[ωB97X-D3(BJ)] gaseous Cu(OEt)⁺, doublet, cation of: ethoxocopper: Hirshfeld charge on Cu = 0.74 e, q_Hirshfeld(OEt) = 0.26 e, integrated spin density on the Cu atom (Hirshfeld partitioning) = 0.08, Hirshfeld spin population on the ethoxy ligand = 0.92
[ωB97X-D3(BJ)] gaseous AsH2I⁻, doublet, anion of: iodoarsine: zero-point vibrational energy (ZPVE) = 0.385 eV